Simulation summary

At the HSE06 ΔSCF on r²SCAN+rVV10 geometries level, a surface Ga atom (bonded to 3 N, and to Cl of the adsorbate; 1.9 Å below the adsorbate-free surface's top heavy atom) beside reacted SiMe3Cl (split into C3H10OSi (with OH from the slab, with no bond to the surface) and Cl (on Ga)) on GaN(0001) with three OH and one H2O per four outermost Ga atoms, one on each (coverage 0.95 × 10¹⁴ cm⁻²) (remark: its lab check passed, but had no case like this; the slab has an unscreened polarization field; the surface is metastable, as it has a lower form; the slab's own field lowers the top's lines by roughly 0.2 eV against the substrate's; its calibration, in a metal, may not carry over; other products may be lower) shows a core-level Ga 2p3/2 binding energy (from the vacuum level of the adsorbate-free surface, calibrated to one measured line) of 1122.46 eV.